Task: estimate the CCSD(T)//ωB97X-D3(BJ) result for the gas-phase ion-pair dissociation e⁻ + SbH2I → SbH2⁺ + I⁻ + e⁻ (remark: not checked against measurements).
Answer: thermochemical onset at 0 K 7.68 eV

Q: What does rev-vdW-DF2//r2SCAN+rVV10 give for tricarbonyl(trimethylenemethane)ruthenium adsorbed on a full inhibitor layer of CF3COOH (bound by CF3COOH + OH* → C2O2F3* + H2O; 3.4 per nm²) on amorphous SiO2 with 4.1 OH per nm² (1.45 nm² cell) (remark: not checked against measurements; one patch of a glass that a learned potential made; the slab has a lower form)?
A: The ΔE_ads for the molecularly adsorbed state (negative = stable) is -0.50 eV.

Q: What does ωB97M-V//ωB97X-D3(BJ) give for the reaction H2Se⁺(g) → SeH⁺(g) + H(g) (remark: not checked against measurements)?
A: The 0 K dissociation energy is 3.29 eV.

Q: What does LDA give for wurtzite-structure AlN containing 12.5 at.% beryllium and 12.5 at.% silicon relative to total cations (stress-free, Al36Be6Si6N48 SQS supercell, one configuration) (remark: the same calculation in r2SCAN+rVV10 missed its lab check)?
A: The square of the thickness-mode electromechanical coupling factor kt is 6.2 %.

Q: What does r2SCAN give for a free-standing 0.49 nm thick (110) film of ZrN (Fm-3m) (3 atomic layers, 300 K, current along [1-10]) (remark: not checked against measurements; magnetic here, unlike the bulk, perhaps spuriously)?
A: The Sharvin conductance per unit width is 5.20 G₀/nm, the area-normalized ballistic conductance is 0.829 ×10¹⁵ S/m², the bulk-normalized ballistic conductance per area is 0.735, the electrical conductivity normalized to the bulk value for the same constant relaxation time is 0.412 and the majority-spin fraction of the ballistic conductance is 64 %.

Task: estimate the r2SCAN-D4//ωB97X-D3(BJ) result for the gas-phase dissociative electron attachment e⁻ + AlMe(acac) → AlMe + acac⁻ (acac: acetylacetonato) (remark: not checked against measurements).
Answer: thermochemical onset at 0 K 1.60 eV

Task: estimate the HSE06 result for polar orthorhombic (Pca21) HfO2 with Zn on 9.38% of the cation sites and compensating vacancies on 4.69% of the O sites (stress-free, one quasi-random Hf29Zn3O61 cell, single domain, axis 1 the long one and 3 along the polarization as counted from fluorite) (remark: not checked against measurements).
Answer: 33 component of the piezoelectric stress tensor e -0.79 C/m2, 31 component of the piezoelectric stress tensor e -0.51 C/m2, 32 component of the piezoelectric stress tensor e -0.88 C/m2, 15 component of the piezoelectric stress tensor e 0.08 C/m2 and 24 component of the piezoelectric stress tensor e 0.73 C/m2

Task: estimate the HSE06 (partly with r2SCAN force constants) + T-matrix and Boltzmann transport result for a Fe_Al center in alpha-Al2O3 (R-3c, #167) (neutral defect with 5 unpaired electrons, concentration 1 × 10²⁰ cm⁻³, directionally averaged) (remark: the same calculation in r2SCAN missed its lab check; leaves out scattering by the defect's spin or reorientation).
Answer: phonon thermal conductivity at 200 K 59.2 W m⁻¹ K⁻¹, phonon thermal conductivity at 400 K 23.6 W m⁻¹ K⁻¹ and phonon thermal conductivity at 600 K 15.4 W m⁻¹ K⁻¹

Task: estimate the DD-PBE0 on HSE06 geometries result for Na on Ga's site in wurtzite GaN (P63mc) (charge -1, spin 1/2, about Cs symmetry, nucleus: Ga with 4 N at 1.93 to 1.95 Å, 1.95 Å from the atom with the most spin) (remark: the isotropic part lacks core polarization).
Answer: gallium-69 contact hyperfine constant -87.4 MHz and anisotropic part (A∥ − a_iso)/2 of the ⁶⁹Ga hyperfine interaction 2.47 MHz

Q: What does HSE06 on r2SCAN+rVV10 geometries give for polar orthorhombic HfO2 (space group 29) with cation-site Ca at 3.12% and compensating O vacancies on 1.56% of the O sublattice ((111) thin film, in-plane biaxial strain -1%, one Hf31CaO63 quasirandom supercell, homogeneous ferroelectric switching along the Pbcm path in which O²⁻ penetrates the cation planes)?
A: The theoretical Eg (at the transition state) is 4.88 eV.

Q: What does transition-state theory on HSE06-D3(BJ) on r2SCAN+rVV10 geometries give for one NH3 molecule on free-standing graphene with a ten-atom hole (two fused rings) whose 8 rim atoms each carry one H (remark: not checked against measurements; rough, by a factor of ten or more; no tunnelling)?
A: The log10 of the crossing frequency in s⁻¹ through a single pore from the gas at 1 bar, 25 °C is 1.3 and the log10 of the crossing frequency in s⁻¹ through a single pore from the gas at 1 bar, 400 °C is 4.0.

Q: What does ωB97M-V//ωB97X-D3(BJ) give for gaseous In(OiPr)2 (name: diisopropoxoindium)?
A: The anion relaxation energy (E_relaxed − E_neutral geometry) is -0.68 eV.

Q: What does LAK on r2SCAN geometries give for an In atom (bonded to 5 O at 2.02 to 2.56 Å) in a-InGaZnO (In:Ga:Zn = 1:4:1) (pristine, quenched model 1) (remark: such values missed their lab check, which had only other elements; a learned potential made the glass)?
A: The C_Q(¹¹⁵In) is 287 MHz.

Task: estimate the rev-vdW-DF2 result for H2_ads + F_ads -> HF_ads + H_ads on RhAl(110) (mixed Al/Rh-terminated).
Answer: transition-state H–H bond length for the bond being broken 1.94 angstrom, length of the forming H-F bond in the transition state 0.98 angstrom, imaginary frequency of the transition state (magnitude, rigid slab) 301 cm^-1, q_ads(TS), net Bader charge -0.46 e and zero-point vibrational energy correction to the forward reaction barrier 0.00 eV

Q: What does r2SCAN give for an additional gold atom in the amorphous Pd78Cu6Si16 matrix (seeded in the largest open-volume sites and relaxed, site-averaged) (remark: not checked against measurements; a learned potential made the glass)?
A: The heat of solution relative to bulk Au is 0.58 eV.

Q: What does r2SCAN give for a Mn_Si center in 4H-SiC (at a cubic (k) Si lattice site, total spin moment 3 μB in the 0 charge state and 4 μB in the -1 charge state) (remark: the carrier changes its orbital on the way; such barriers missed their lab check, and real ones can be far lower)?
A: The Marcus barrier for electron capture in charge state 0 is 0.50 eV and the Marcus barrier height for hole trapping at the defect with charge -1 is 0.89 eV.